Compound	Case	Functional	Remark	Result
thermal ALD of RuAl on Al-terminated RuAl(100) from Ru(chd)(CO)3, then AlH(CH3)2	doses: 10 Pa for 2 s then 100 Pa for 10 s, with 5 s purges, chd: 1,3-cyclohexadiene	a mean-field microkinetic model on optB88-vdW//rev-vdW-DF2 (worse than guessing on published processes)	this model missed its lab check; growth from the precursor alone may be false; the model has no sink for the precursor's carbon, so any that stays limits growth; some by-products' volatility is assumed; no growth of RuAl, with solid C favoured; that may be false, as this functional puts deposition too far uphill	net Al atom uptake per ALD cycle at 100 °C 0.00 atoms/nm²; net Ru atom uptake per ALD cycle at 100 °C 0.00 atoms/nm²
thermal ALD of Al3Ta on Al-terminated Al3Ta(110) from TaI5, then Al(CH3)2Cl, then H2	doses: 10 Pa for 2 s then 100 Pa for 10 s then 100 Pa for 10 s, with 5 s purges	a mean-field microkinetic model on RPBE//rev-vdW-DF2 (worse than guessing on published processes)	this model missed its lab check; growth from the precursor alone may be false; saturation is unsure, as dense layers rebuild the surface; no growth of Al3Ta; that may be false, as this functional puts deposition too far uphill	net Al atom uptake per ALD cycle at 200 °C 0.00 atoms/nm²; net Ta atom uptake per ALD cycle at 200 °C 0.12 atoms/nm²
thermal ALD of CuAl2 on Al-terminated θ-CuAl2(001) from Cu(dmap)2, then Al(CH3)3	doses: 10 Pa for 2 s then 100 Pa for 10 s, with 5 s purges, dmap: 1-dimethylamino-2-propoxide	a mean-field microkinetic model on optB88-vdW//rev-vdW-DF2 (worse than guessing on published processes)	this model missed its lab check; the precursor already loosens a ligand as it lands; the model has no sink for the precursor's carbon, so any that stays limits growth; saturation is unsure, as dense layers rebuild the surface; no growth of CuAl2, with solid Al2O3 favoured; that may be false, as this functional puts deposition too far uphill	net Al atom uptake per ALD cycle at 100 °C 0.00 atoms/nm²; net Cu atom uptake per ALD cycle at 100 °C 0.00 atoms/nm²
thermally activated (plasma-free) ALD of Al3Ti on Al3Ti(110) with Al termination, exposures in the order Ti(C6H6)2, Al(CH3)2Cl, H2	doses: 10 Pa for 2 s then 100 Pa for 10 s then 100 Pa for 10 s, with 5 s purges	a mean-field microkinetic model on optB88-vdW//rev-vdW-DF2 (worse than guessing on published processes)	this model missed its lab check; the model has no sink for the precursor's carbon, so any that stays limits growth; the cycles deposit an excess of the co-reactant's metal, with solid C favoured; the co-reactant alone keeps depositing its own metal	net Al atom uptake per ALD cycle at 400 °C 15 atoms/nm²; net Ti atom uptake per ALD cycle at 400 °C 0.00 atoms/nm²
NiAl film grown by thermal ALD from sequential Ni(CH2CHCH2)2 and AlH(CH3)2 exposures, in that order, on Al/Ni-terminated NiAl(110)	doses: 10 Pa for 2 s then 100 Pa for 10 s, with 5 s purges	a mean-field microkinetic model on optB88-vdW//rev-vdW-DF2 (worse than guessing on published processes)	this model missed its lab check; growth from the precursor alone may be false; the model has no sink for the precursor's carbon, so any that stays limits growth; saturation is unsure, as dense layers rebuild the surface; no growth of NiAl, with solid C favoured; that may be false, as this functional puts deposition too far uphill	net Al atom uptake per ALD cycle at 100 °C 0.00 atoms/nm²; net Ni atom uptake per ALD cycle at 100 °C 0.00 atoms/nm²
thermal ALD of TiAl on Al-terminated γ-TiAl(110) from Ti(N(CH3)2)2Cl2, then Al(CH3)2Cl, then H2	doses: 10 Pa for 2 s then 100 Pa for 10 s then 100 Pa for 10 s, with 5 s purges	a mean-field microkinetic model on r²SCAN+rVV10//rev-vdW-DF2 (worse than guessing on published processes)	this model missed its lab check; growth from the precursor alone may be false; the model has no sink for the precursor's carbon, so any that stays limits growth; saturation is unsure, as dense layers rebuild the surface; the slab's lower magnetic state isn't used; no growth of TiAl, with solid C favoured; that may be false, as this functional puts deposition too far uphill; the co-reactant alone keeps depositing its own metal; not yet steady	net Al atom uptake per ALD cycle at 300 °C 0.50 atoms/nm²; net Ti atom uptake per ALD cycle at 300 °C 0.00 atoms/nm²
thermal ALD of RhAl on Al/Rh-terminated RhAl(110) using RhH(PF3)4, AlCl3 and H2 in sequence	doses: 10 Pa for 2 s then 100 Pa for 10 s then 100 Pa for 10 s, with 5 s purges	a mean-field microkinetic model on optB88-vdW//rev-vdW-DF2 (worse than guessing on published processes)	this model missed its lab check; growth from the precursor alone may be false; no growth of RhAl; that may be false, as this functional puts deposition too far uphill	net Al atom uptake per ALD cycle at 300 °C 0.016 atoms/nm²; net Rh atom uptake per ALD cycle at 300 °C 0.016 atoms/nm²; net Al atom uptake per ALD cycle at 400 °C 0.044 atoms/nm²; net Rh atom uptake per ALD cycle at 400 °C 0.044 atoms/nm²
thermal ALD of IrAl on Al/Ir-terminated IrAl(110) from Ir(EtCp)(cod), then AlI3, then H2	doses: 10 Pa for 2 s then 100 Pa for 10 s then 100 Pa for 10 s, with 5 s purges, cod: 1,5-cyclooctadiene	a mean-field microkinetic model on rev-vdW-DF2 (worse than guessing on published processes)	this model missed its lab check; the model has no sink for the precursor's carbon, so any that stays limits growth; no growth of IrAl; that may be false, as this functional puts deposition too far uphill	net Al atom uptake per ALD cycle at 100 °C 0.00 atoms/nm²; net Ir atom uptake per ALD cycle at 100 °C 0.00 atoms/nm²; net Al atom uptake per ALD cycle at 400 °C 0.14 atoms/nm²; net Ir atom uptake per ALD cycle at 400 °C 0.14 atoms/nm²
thermal ALD of Al3Sc on Al/Sc-terminated Al3Sc(111) using ScI3, AlCl3 and H2 in sequence	doses: 10 Pa for 2 s then 100 Pa for 10 s then 100 Pa for 10 s, with 5 s purges	a mean-field microkinetic model on optB88-vdW//rev-vdW-DF2 (worse than guessing on published processes)	this model missed its lab check; saturation is unsure, as dense layers rebuild the surface; etching; that may be false, as this functional puts deposition too far uphill; the amount may depend on the film's assumed reach	net Al atom uptake per ALD cycle at 400 °C -11 atoms/nm²; net Sc atom uptake per ALD cycle at 400 °C -3.8 atoms/nm²
thermal ALD of CoAl on Al/Co-terminated CoAl(110) from Co(EtCp)2, then Al(CH3)3, then H2	doses: 10 Pa for 2 s then 100 Pa for 10 s then 100 Pa for 10 s, with 5 s purges	a mean-field microkinetic model on rev-vdW-DF2 (worse than guessing on published processes)	this model missed its lab check; the model has no sink for the precursor's carbon, so any that stays limits growth; self-limited growth, off the film's composition, with solid Al4C3 favoured	net Al atom uptake per ALD cycle at 400 °C 3.4 atoms/nm²; net Co atom uptake per ALD cycle at 400 °C 0.43 atoms/nm²